Calculated properties

r2SCAN on r2SCAN+rVV10 geometries run on unsupported 6-cation-layer (010) slab cleaved from ferroelectric o-ZrO2 (Pca21), polar c axis, 2 NH substituting for O per face in a 27 Å² surface cell (remark: not checked against measurements) finished: E_surf (mean of both faces, relative to the crystal and free NH3 and H2O at 0 K) = 3.0 J m⁻², energy with respect to the bulk monoclinic (P21/c) phase and isolated NH3 and H2O molecules at 0 K = 886.2 meV per cation, E_rel of the parent crystal (reference: bulk monoclinic P21/c) = 50.0 meV per cation, substitution energy relative to the clean slab, per O replaced by NH, with NH3 as reactant and H2O as by-product (negative if exothermic) = 0.950 eV
PBEsol on r2SCAN+rVV10 geometries run on freestanding (110)-oriented monoclinic Hf0.5Zr0.5O2 (P21/c) thin film with a thickness of 16 cation layers, clean surfaces, Hf and Zr occupying alternate lattice planes (remark: not checked against measurements) finished: E_surf (mean of both faces) = 1.5 J m⁻², total energy relative to the bulk m-phase (P21/c) = 216.6 meV per cation, E_rel of the parent crystal (reference: bulk monoclinic P21/c) = 0.1 meV per cation, absolute vacuum-level difference between the two surfaces = 0.15 eV